Computed values

Calculations on MgNiGa (I4mm) with PBEsol yield a θ$_D$ from elastic constants of 382.9 K.